DFT results

Task: estimate the rev-vdW-DF2 result for SiI2 adsorbed on Ru/Si-terminated CsCl-type RuSi(110) precovered with 10.3 Si per nm² (0.97 nm² cell).
Answer: shortest bond from adsorbate Si to surface Si 2.34 Å and longest I-Si bond length within the adsorbate 2.50 Å

Task: estimate the rev-vdW-DF2 result for SiH₃* on Mo₃Si(110) (Si-terminated) with 5.9 I per nm² pre-adsorbed (A = 1.35 nm²) (remark: an adsorbed state may be short-lived).
Answer: shortest bond from adsorbate Si to surface Si 2.37 Å, shortest bond from adsorbate Si to surface Mo 2.49 Å, shortest bond from adsorbate H to surface Mo 1.78 Å and longest Si-H bond length within the adsorbate 1.81 Å

Q: What does rev-vdW-DF2 give for adsorbed SiH₃SiH₂SiH₂ on a NiSi(111) surface terminated by nickel and silicon and already carrying 1.9 acetylacetonate ligands per square nanometer (1.54 nm² cell, acac: acetylacetonate)?
A: The shortest bond from adsorbate Si to surface Si is 2.30 Å, the shortest bond from adsorbate Si to surface Ni is 2.57 Å, the shortest bond from adsorbate H to surface Ni is 1.68 Å, the longest Si-H bond length within the adsorbate is 1.61 Å and the Si-Si bond length within the adsorbate is 2.35 Å.